| Compound | System | Functional | on-site IFC of Re (isotropic) [eV/Å²] |
|---|---|---|---|
| 3C-carborundum | rhenium at the silicon position (ReSi), defect charge +1, spin magnetic moment 2 μ_B | r2SCAN | 28.9 |